## trigonal MgCdZnO3 [P3m1], point defect La_Mg, on 1 of 4 sublattice sites
PBE results
length of lattice vector a: 3.434 Å
lattice parameter c: 8.522 Å
doped-site bond distance d_avg, averaged over the 4 nearest neighbours: 2.278 Å
change in average atomic volume: 5.372 %